Interstitial P in zinc-blende GaAs (F-43m) was studied in r²SCAN with HSE06 band edges (remark: a lower state may be missing; spin-orbit coupling matters here, and is left out; a charge may not be stable), where its (+/0) charge transition level above the VBM equals 0.86 eV, its (+/0) charge transition level below the CBM equals 0.50 eV, its (0/-) charge transition level above the VBM equals 0.96 eV and its (0/-) charge transition level below the CBM equals 0.40 eV.

Within G₀W₀@r²SCAN + r²SCAN relaxation energies, interstitial Ni in anatase TiO2 (I41/amd) (remark: a lower state may be missing; less sure for a partly filled d or f shell; the host's gap is unsure; not converged with the cell's size; not checked against measurements) is found to have a (3+/2+) charge transition level above the VBM of 1.89 eV.

Within PBEsol on r²SCAN geometries, an extra Rh atom in amorphous fluorosilicate glass (SiOF) with 7% F (ground-state site in each structural model, averaged over models) (remark: not checked against measurements; the glass is a bond-switching model) is found to have a (2+/+) charge transition level above the VBM of 0.95 eV, a (+/0) charge transition level above the VBM of 2.74 eV and a (0/-) charge transition level above the VBM of 3.90 eV.

Within r²SCAN with HSE06 band edges, interstitial argon (Ar$_\text{i}$) in hexagonal lanthana (#164) (remark: the carriers may be the host's own; a lower state may be missing; the guest may have taken a host atom's site; r2SCAN misplaces the host's 4f levels; the host's gap may be too narrow; the carriers probably lie mostly on the host's atoms) is found to have a (2+/0) charge transition level above the VBM of 1.18 eV and a (2+/0) charge transition level below the CBM of 4.10 eV.

Within hybrid DFT (HSE06), a single Cl atom adsorbed on a free-standing β-arsenene monolayer (remark: such values missed their lab check) is found to have a (+/0) charge transition level above the VBM of 0.71 eV, a (+/0) charge transition level below the CBM of 1.56 eV, a defect level ε(+1/0) with respect to the vacuum level of -5.15 eV, a (0/-) charge transition level above the VBM of 1.21 eV, a (0/-) charge transition level below the CBM of 1.07 eV and a defect level ε(0/-1) with respect to the vacuum level of -4.65 eV.

Within dielectric-dependent range-separated hybrid r²SCAN, Sn adatom on a freestanding 2H-MoTe$_{2}$ monolayer (remark: the defect holds the carrier little better than the perfect sheet does; a charge is only barely stable; such values missed their lab check) is found to have a (0/-) charge transition level above the VBM of 1.83 eV, a (0/-) charge transition level below the CBM of 0.08 eV and a defect level ε(0/-1) with respect to the vacuum level of -3.57 eV.

Within DD-r²SCAN, interstitial hydrogen complexed with fluorine replacing oxygen (H$_\text{i}$–F$_\text{O}$) in monoclinic zirconium dioxide (#14) (most stable geometry for each charge state) (remark: the pair may not be bound; not checked against measurements) is found to have a (2+/0) charge transition level above the VBM of 4.15 eV, a ∂(ε(+2/0) − E$_{VBM}$)/∂P of 8 meV/GPa and a pressure coefficient of the (+2/0) transition level relative to the conduction band, as depth below the CBM of -6 meV/GPa.

N_W defect in a free-standing WSi$_{2}$N$_{4}$ monolayer was studied in hybrid DFT (HSE06) (remark: such values missed their lab check), where its (+/0) charge transition level above the VBM equals 0.29 eV, its (+/0) charge transition level below the CBM equals 2.35 eV, its defect level ε(+1/0) with respect to the vacuum level equals -5.19 eV, its (0/-) charge transition level above the VBM equals 1.23 eV, its (0/-) charge transition level below the CBM equals 1.41 eV and its defect level ε(0/-1) with respect to the vacuum level equals -4.25 eV.

Within DD-RSH-CAM, interstitial gold (Au$_\text{i}$) in 2H-tungsten diselenide (remark: a lower state may be missing; spin-orbit coupling matters here, and is left out; less sure for a partly filled d or f shell; a charge may not be stable; this method missed its lab check) is found to have a (+/0) charge transition level above the VBM of 1.10 eV, a (+/0) charge transition level below the CBM of 0.41 eV, a (0/-) charge transition level above the VBM of 1.29 eV and a (0/-) charge transition level below the CBM of 0.22 eV.

Within hybrid DFT (HSE06), Na on C's site in 3C-SiC (F-43m) (remark: not converged with the cell's size; a less sure level; may be too deep; a charge may not be stable) is found to have a (+/0) charge transition level above the VBM of 1.80 eV and a (+/0) charge transition level below the CBM of 0.43 eV.

Experimentally, Si (Fd-3m) has a defect level above the valence band of 0.9 eV (for O, acceptor (0/-), substitutional) and a defect level below the conduction band of 0.16 eV (for O, acceptor (-/0), off-centre substitutional site). Oxygen at a substitutional site (OSi) in silicon was studied in DD-RSH-CAM (remark: a less sure level), where its (0/-) charge transition level above the VBM equals 0.80 eV and its (0/-) charge transition level below the CBM equals 0.29 eV.

Within r²SCAN with HSE06 band edges, interstitial molybdenum (Mo$_\text{i}$) in rutile stannic oxide (#136) (remark: a lower state may be missing; less sure for a partly filled d or f shell; an unsure finite-size correction; a charge may not be stable; the host's gap may be too narrow; the guest may have taken a host atom's site) is found to have a (5+/4+) charge transition level above the VBM of 1.35 eV, a (5+/4+) charge transition level below the CBM of 1.50 eV, a (4+/3+) charge transition level above the VBM of 1.41 eV and a (4+/3+) charge transition level below the CBM of 1.45 eV.

substitutional Al on the Mo site in freestanding 2H-MoSe$_{2}$ monolayer was studied in hybrid DFT (HSE06) (remark: a charge is only barely stable; such values missed their lab check), where its (-/2-) charge transition level above the VBM equals 1.91 eV, its (-/2-) charge transition level below the CBM equals 0.07 eV and its defect level ε(-1/-2) with respect to the vacuum level equals -3.82 eV.

An oxygen vacancy complexed with zirconium replacing hafnium (VO–ZrHf) in monoclinic hafnia (4-coordinate O site, mean O–Hf bond length 2.20 Å, spin-only moments 0 μB (charge 0) and 1 μB (charge -1)) was studied in hybrid DFT (HSE06), where its (0/-) charge transition level above the VBM equals 5.17 eV and its (0/-) charge transition level below the CBM equals 0.55 eV.

Bi adatom defect on a suspended 1T-ZrS$_{2}$ monolayer was studied in dielectric-dependent range-separated hybrid r²SCAN (remark: such values missed their lab check), where its (0/-) charge transition level above the VBM equals 2.45 eV, its (0/-) charge transition level below the CBM equals 0.41 eV and its defect level ε(0/-1) with respect to the vacuum level equals -5.05 eV.

CH on S's site in free-standing monolayer 1T-SnS2 was studied in dielectric-dependent range-separated hybrid r²SCAN (remark: one charge is never the lowest in HSE06 (negative U); such values missed their lab check), where its (+/0) charge transition level above the VBM equals 1.80 eV, its (+/0) charge transition level below the CBM equals 1.79 eV, its defect level ε(+1/0) with respect to the vacuum level equals -6.23 eV, its (0/-) charge transition level above the VBM equals 1.54 eV, its (0/-) charge transition level below the CBM equals 2.05 eV and its defect level ε(0/-1) with respect to the vacuum level equals -6.49 eV.